First-principles data

bare wurtzite ZnO(10-10), ordered monolayer of the thiol C12H26S (R-SH → RS* + H*, R = dodecyl, H* on a surface anion), 3.98 molecules per nm², 2 per cell by optB88-vdW on rev-vdW-DF2 geometries (remark: this kind of calculation missed its lab check; such changes were mostly too negative) -> ΔΦ (vacuum level shift, no band bending) -0.72 eV
TaN (P-6m2), randomly placed Ta vacancies, 5.9 per 100 lattice sites, or 12% of the Ta sites by DFT (PBEsol) -> smallest nearest-neighbour separation between tantalum atoms 2.76 Å, shortest Ta–N distance 1.84 Å, smallest nearest-neighbour separation between nitrogen atoms 2.56 Å
wurtzite AlN containing 16.7 at.% indium relative to total cations, (0001) film at +2% biaxial strain, one quasi-random Al40In8N48 cell, single domain by r2SCAN meta-GGA (remark: not checked against measurements) -> piezoelectric tensor component e$_{33}$ 1.69 C/m2, piezoelectric tensor component e$_{31}$ -0.45 C/m2, piezoelectric tensor component e$_{15}$ -0.21 C/m2, e31,f -1.00 C/m2
Ni in place of one Si atom 4.2 Å below the Si-terminated MnP-type RhSi(011) surface, axes b < a < c by RPBE on rescaled rev-vdW-DF2 geometries (remark: the same calculation in rev-vdW-DF2 missed its lab check on pure metals) -> Ni-for-Si replacement energy (reference states: ferromagnetic solid for Ni, elemental solid for Si) 2.59 eV
H$_{3}$O⁺-assisted cleavage of the Si–N bond of Si(NH$_{2}$)$_{2}$(OH)-NH$_{2}$ (a Si3N4 model cluster) by HF in water, 3 further explicit waters, etchant at 1 mol/L, its parts already together, associative path by ωB97M-V/SMD//B3LYP-D4 (remark: this method missed its lab check; the change with temperature is unreliable; another path, with a much lower barrier, may be taken instead; ωB97M-V's Si-N barriers are far below those from measured etch rates) -> effective activation Gibbs energy at 80 °C (maximum rise above the lowest preceding minimum, reactants included) 46.0 kJ/mol, log10(k$_{Eyring}$/s⁻¹) per bond at 80 °C with 1 mol/L pre-associated etchant 6.1
monoclinic (P21/c) ZrO2 with In on 12.5% of the cation sites and Nb on 12.5% of the cation sites, stress-free, one quasi-random Zr24In4Nb4O64 cell by r2SCAN meta-GGA (remark: not checked against measurements) -> mean optical dielectric constant 4.97
SiOCH model surface of methylated a-SiO$_{2}$ (2.8 Si-CH$_{3}$/nm², 1.4 OH/nm²), (tert-butylimido)tris(dimethylamido)tantalum adsorbed, 1.45 nm² cell by transition-state theory on r²SCAN+rVV10 (remark: not checked against measurements; one patch of a glass that a learned potential made; the slab may have a lower form) -> activation energy of non-dissociative desorption at 250 °C (Arrhenius) 0.95 eV, log10 of the pre-exponential for desorption of the adsorbed molecule without reaction, in s⁻¹, at 250 °C 22.0, log10[k$_{des}$,mol (s⁻¹)] at 150 °C 10.7, log10[k$_{des}$,mol (s⁻¹)] at 250 °C 12.9
amorphous gallium-zinc oxide (1:5 Ga:Zn), hydroxyl's O at interstitial H (charge +1) by LAK on r²SCAN geometries (remark: such values missed their lab check; a learned potential made the glass; some sites include a lasting rearrangement of the glass) -> ¹⁷O C_Q magnitude (mean of 8 sites) 6.10 MHz, ¹⁷O C_Q magnitude (min of 8 sites) 4.61 MHz, upper end of the range of ¹⁷O C_Q magnitudes across 8 sites 6.97 MHz, 1σ width of the distribution of oxygen-17 quadrupolar coupling (C_Q) magnitudes over 8 sites 0.96 MHz
β-Si$_{3}$N$_{4}$(0001) surface bearing 6.0 OH and 6.0 NH per nm², with adsorbed MoF$_{6}$, coverage 0.67 per nm², intact by r²SCAN+rVV10 (remark: the surface is metastable, as it has a lower form; a bond of the surface opens) -> shortest Mo-O bond length between adsorbate and surface 1.90 Å, shortest hydrogen bond donated by surface N-H groups, H···F distance 1.99 Å, maximum change in Mo–F bond length upon adsorption 0.141 Å
Si-Ge bond breaking by H2O in the water-solvated SiH(GeH$_{3}$)$_{2}$-GeH$_{3}$ cluster model of SiGe, 3 further explicit waters, in pure water, associative path by LC-ωPBE-D3(BJ)/SMD//B3LYP-D4 (remark: this method missed its lab check; the change with temperature is unreliable; ωB97M-V's barriers for Ge and SiGe are far above those from measured etch rates) -> log10(k$_{Eyring}$/s⁻¹) per bond at 80 °C in pure water -8.1, log10(k$_{Eyring}$/s⁻¹) per bond at 160 °C in pure water -5.7
gaseous SiMe(NH2)2, name: diamido(methyl)silicon by binary-encounter-Bethe (BEB) theory on Hartree-Fock orbitals with an ωB97M-V threshold (remark: not checked against measurements) -> total electron-impact ionization cross section Q$_{ion}$(8 eV) 0.271 Å², total electron-impact ionization cross section Q$_{ion}$(10 eV) 0.660 Å², total electron-impact ionization cross section Q$_{ion}$(12 eV) 1.12 Å², total electron-impact ionization cross section Q$_{ion}$(15 eV) 2.22 Å², total electron-impact ionization cross section Q$_{ion}$(20 eV) 4.61 Å², total electron-impact ionization cross section Q$_{ion}$(30 eV) 8.12 Å²
silicon-I, complex of substitutional Al and substitutional Pt (Al$_{\mathrm{Si}}$–Pt$_{\mathrm{Si}}$), charge 0, spin 1/2, about C1 symmetry, nucleus: Si with 4 Si at 2.35 to 2.36 Å, 3.77 Å from the atom with the most spin by DD-PBE0 on HSE06 geometries (remark: the isotropic part lacks core polarization) -> Fermi-contact hyperfine coupling a for silicon-29 -18.6 MHz, b(²⁹Si) (A∥ = a + 2b) -4.16 MHz
a-InGaZnO$_{4}$ (cooling rate 270 K/ps), O atom (bonded to 1 In, 1 Ga and 2 Zn; 2.97 Å from the defect) at interstitial H (charge -1; as H on metal; nearest metals Ga at 1.7 Å, In at 2.3 Å, Ga at 2.5 Å, Ga at 2.6 Å and Zn at 3.1 Å) by LAK on r²SCAN geometries (remark: such values missed their lab check; a learned potential made the glass; usually not the lowest form at this charge) -> ¹⁷O C_Q 2.17 MHz
gas-phase negative ion formation via e⁻ + WO$_{2}$(NH$_{2}$) → WO(NH$_{2}$) + O⁻ by CCSD(T)//ωB97X-D3(BJ) (remark: not checked against measurements) -> 0 K thermochemical limit for the reaction 6.11 eV
lanthanum interstitial in amorphous La$_{2}$O$_{3}$, charge +3, mean over cells by HSE06 on r²SCAN geometries (remark: not checked against measurements; a learned potential made the glass; a saddle is unconfirmed; may be too low, as a lower state was found; a lower path may be missing) -> barrier to diffuse 10 Å from its lowest-energy site 5.84 eV
interstitial H in amorphous In-Zn oxide (In:Zn = 1:2), 156-atom sample no. 3, Fermi level at the conduction band minimum, against ½H2 by HSE06 hybrid DFT (remark: a learned potential made the glass; the activation energy is too high, to judge by measurements) -> combined formation (lowest) and long-range migration energy, E$_{f}$ + E$_{b}$, in the +1 charge state 0.07 eV